{"formula": "tetragonal Ag-Cu-Al compound Ag₄Cu₃Al", "sg": "I4/mmm, no. 139", "xc": "PBEsol", "bulk modulus B [GPa]": 132}
{"formula": "monoclinic Ba₂Os₃O₈ (barium osmium oxide)", "sg": "C2/m, no. 12", "xc": "PET-OMat-S (machine-learned potential)", "bulk modulus B [GPa]": 104}
{"formula": "monoclinic Ni-Co-Cu-Al compound Ni₂Co₃Cu₃Al₂", "sg": "Pm, no. 6", "xc": "EAM (force field)", "bulk modulus B [GPa]": 97}
{"formula": "tetragonal Au₃AgIn₃Sb₂ (gold silver indium antimonide)", "sg": "I4̄m2, no. 119", "xc": "PBEsol", "bulk modulus B [GPa]": 81}
{"formula": "rhombohedral Ta-Mo compound Ta₄Mo", "sg": "R3̄m, no. 166", "xc": "EAM (force field)", "bulk modulus B [GPa]": 203}
{"formula": "orthorhombic TiBi₂Sb (titanium bismuth antimonide)", "sg": "Cmc2₁, no. 36", "case": "using the HfBi₂Sb cell parameters", "xc": "MACE-MPA-0 (machine-learned potential)", "bulk modulus B [GPa]": 50}
{"formula": "tetragonal Mn-Ni-Zn compound MnNiZn₂", "sg": "I4/mmm, no. 139", "case": "at 3 GPa", "xc": "SevenNet-l3i5 (machine-learned potential)", "bulk modulus B [GPa]": 154}
{"formula": "TiBi", "sg": "P213", "case": "on the lattice of ZrBi", "xc": "r²SCAN", "bulk modulus B [GPa]": 49}